Calculations on RbLi3S2 (C2/m) (+1.5% biaxial strain in the (100) plane) with DFT-HSE06 yield a calculated Eg of 4.12 eV.
With LAK, we obtain for Pb3ZnTaNbO9 (P3m1) a calculated Eg of 3.71 eV.